1. monoclinic ordered Sn0.6Ge0.4 (space group Cm): WC (remark: doubtful: it includes the strain energy of another functional's geometry) E_form 0.07 eV atom⁻¹
2. MgHOF (space group Pnma), P substituting for O, 1 in 8: HSE06 length of lattice vector a 10.30 Å, cell length b 3.092 Å, unit-cell parameter c 4.983 Å, avg. dopant–NN distance 1.385 Å, atomic volume change ΔΩ/Ω0 9.403 %
3. S4O15I2 (space group P1), Se substituting for I (site 1 of 2), 16.7% Se: r2SCAN+D3(BJ) length of lattice vector a 5.359 Å, cell length b 6.684 Å, unit-cell parameter c 8.987 Å, average distance from the dopant site to its 4 nearest neighbors 2.117 Å, atomic volume change ΔΩ/Ω0 -0.840 %
4. tetragonal AuPt3Sr2Ge4 (space group P-4m2), neutral point defect V_Ge (site 2 of 3), supercell size: 30 atoms, reference: pure elements: r2SCAN formation energy E_f 1.20 eV
5. Mg2TeCl2 (space group R-3m): r2SCAN+D3(BJ) length of lattice vector a 3.914 Å, unit-cell parameter c 27.15 Å
6. monoclinic MoTa3N4 (space group P2/m): MACE-MPA-0 (machine-learned potential) atomic volume 10.7 Å3/atom
7. hexagonal AlYMg (10-10) (space group P6_3/mmc), 8.7-Å-thick slab: r2SCAN workfunction 3.57 eV
8. Ca2NH (space group R-3m): r2SCAN E_form -0.95 eV atom⁻¹